First-principles data

PBEsol, quasi-harmonic to first order gives tetragonal Hg4Pd2PrTl3 (I-4m2) an average linear thermal expansion coefficient at 300 K (PBEsol) of 18.7 ppm/K, a Grüneisen γ (PBEsol, 300 K) of 2.17 and a PBEsol thermal pressure coefficient at 300 K of 3.79 MPa/K.
PBEsol, quasi-harmonic to first order gives tetragonal NbSiAs (P4/nmm) an average linear thermal expansion coefficient at 300 K (PBEsol) of 7.2 ppm/K, an average linear thermal expansion coefficient from 300 to 1000 K calculated with PBEsol of 8.0 ppm/K and a Grüneisen γ (PBEsol, 300 K) of 1.53.